| Crystal | Symmetry | Functional | Remark | Magnetic moment [μB/atom] |
|---|---|---|---|---|
| FeCuO | P4/nmm | rVV10+SOC | not the ground state | 1.13 |